DFT results

K2BrI in R-3m
functional: BEEF-vdW
lowest optical phonon at the zone centre (negative if imaginary): 57.66 cm⁻¹